{"formula": "lanthanum and phosphorus co-doped HfO2, antipolar orthorhombic phase (Pbca), at 3.12% and 3.12% of cation sites, respectively", "case": "cell and ions relaxed to zero stress, single Hf30LaPO64 SQS cell", "xc": "HSE06 on r²SCAN+rVV10 geometries", "remark": "not checked against measurements", "energy difference from the polar Pca2_1 phase, E − E(Pca2_1) [meV per formula unit]": 8.2}
{"formula": "amorphous Ga-Zn oxide (Ga:Zn = 5:1)", "case": "O atom (bonded to 2 Ga and 1 Zn; 3.67 Å from the defect) at an O vacancy (charge +2; the missing O was bonded to 2 Ga and 1 Zn; nearest metals Zn at 2.1 Å, Ga at 2.4 Å, Ga at 2.6 Å, Ga at 2.9 Å and Ga at 3.2 Å)", "xc": "LAK on r²SCAN geometries", "remark": "such values missed their lab check; a learned potential made the glass", "C_Q (e²qQ/h) of ¹⁷O [MHz]": -4.20}
{"formula": "cleavage of the Si–N bond of the silicon nitride cluster model Si(NH2)2(OH)-NHSiH3 by HF in aqueous solution", "case": "cluster-continuum, 1 added explicit waters, etchant at 1 M, addition–elimination via an adduct", "xc": "LC-ωPBE-D3(BJ)/SMD//B3LYP-D4", "remark": "this method missed its lab check; the change with temperature is unreliable; probably overstates the barrier, as another protonated group would leave first; ωB97M-V's Si-N barriers are far below those from measured etch rates", "per-bond log10 TST rate (rate in s⁻¹) for 1 M etchant at T = 80 °C": 1.7}
{"formula": "Ni2Al3", "sg": "P-3m1", "case": "Sc migration by the vacancy mechanism, starting from Sc on Ni's site and a vacancy of Ni, whose lowest pair has Sc moved to Al's site", "xc": "RPBE on r²SCAN geometries", "remark": "the same calculation in r2SCAN missed its lab check; may not be converged with the cell's size; an upper bound", "activation energy of diffusion at a fixed vacancy concentration [eV]": 0.81}
{"formula": "(10-14) surface of MnCl2", "case": "reaction Mn(OCH3)2* → Mn vacancy + Mn(OCH3)2(g) at a top Mn atom (originally bonded to 5 Cl), 1.58 nm^2 surface supercell", "xc": "HSE06-D3(BJ)//r²SCAN+rVV10", "remark": "not checked against measurements", "etch product desorption energy [eV]": 3.75}
{"formula": "uncovered AlN(10-10) substrate", "case": "recoil ejection of Al from the surface, kick 25° from the outward normal at a random open azimuth to the Al atom with 3 Al-N bonds to the surface, 0.21 Å below the highest atom, 0.93 nm² cell at 0 K, single trajectory after a 15.51 eV recoil", "xc": "r²SCAN molecular dynamics", "potential energy change at 55.62 fs [eV]": 10.50, "potential energy change at 67.84 fs [eV]": 11.07, "potential energy change at 83.01 fs [eV]": 11.75}
{"formula": "a-InGaZnO (In:Ga:Zn = 1:3:2)", "case": "Zn atom (bonded to 3 O; 3.14 Å from the defect) at an O vacancy holding one H (charge -1; as H on metal; the missing O was bonded to 2 In, 1 Ga and 1 Zn; nearest metals Ga at 2.1 Å, In at 2.2 Å, Zn at 2.2 Å, In at 2.4 Å and Zn at 3.2 Å)", "xc": "LAK on r²SCAN geometries", "remark": "such values missed their lab check; a learned potential made the glass; it may ionize in a larger cell; metals trap two of the electrons, and in HSE06 such forms are almost never as stable as charge +1; the sign means little, as η is near 1", "C_Q (e²qQ/h) of ⁶⁷Zn [MHz]": 47.5}
{"formula": "non-crystalline GeO2", "case": "reaction Ge-O + NH3 → Ge-NH2 + H-O of one molecule with one Ge-O bond, lowest value found among bonds of this type", "xc": "r²SCAN+rVV10", "remark": "this method missed its lab check on reaction energies; a learned potential made the glass", "overall reaction energy from the free gas molecule and guest-free glass to the product (negative if downhill) [eV]": -0.88}
{"formula": "α-cristobalite SiO2(101) with 4.9 NH2 per nm²", "case": "etch step (*O)2SiF2 + H2O(g) → (*O)SiF2(OH) + *OH (H2O breaking the Si-O back bond; once the site has reacted with 1 HF), 1.63 nm² cell", "xc": "RPBE//r²SCAN+rVV10", "remark": "not checked against measurements; the surface is metastable, as it has a lower form", "ΔE_ads prior to reaction (< 0 when bound) [eV]": -0.08, "ΔE_rxn from isolated reactants to product [eV]": 0.61, "energy of reaction from isolated reactants to product at the most favorable site sampled [eV]": 0.01}
{"formula": "3C-SiC", "sg": "F-43m", "case": "C on Si's site next to a vacancy of Si, 3C polytype, charge -1, spin 3/2, about Cs symmetry, nucleus: Si with 4 C at 1.83 to 1.91 Å, 5.13 Å from the atom with the most spin", "xc": "DFT-HSE06", "site spin magnetisation (Voronoi-cell integration) [electrons]": 0.005, "N_s↑ − N_s↓ in the atom's PAW sphere [electrons]": -0.003, "p-orbital spin population in the atom's PAW sphere [electrons]": -0.006, "d contribution to the site's PAW-sphere spin magnetisation [electrons]": 0.008}
{"formula": "gas-phase dissociative electron attachment e⁻ + NbCl4(OiPr) → NbCl4 + OiPr⁻", "xc": "B2GP-PLYP-D3(BJ)//ωB97X-D3(BJ)", "remark": "not checked against measurements", "minimum energy thermochemically required for the reaction at 0 K [eV]": 1.89}
{"formula": "NiSi2", "sg": "No. 225", "case": "solute Y atoms, chemical potentials bounded by the elemental phases or spontaneous vacancy formation, competing compounds not considered", "xc": "DFT-r2SCAN", "remark": "this method missed its lab check; this route is in doubt", "equilibrium activation energy for diffusion by the Ni vacancy mechanism, relative to its most stable site (Ni-rich limit) [eV]": 5.95, "Si-rich equilibrium activation enthalpy of diffusion via V_Ni, with its most stable site as the zero of energy [eV]": 5.11}